DFT results

compound & case & method & remark & reaction energy from separated reactants to separated products [eV] \\
\hline
Si DB backed by three C atoms near the 4H-SiC(1-100)/SiO2 interface & 0.2 Å into the 4H-SiC from interface 1, total charge 0, reaction: Si• + HF → Si-F + H & HSE06 & one path at one site in one model; not checked against measurements & -0.42 \\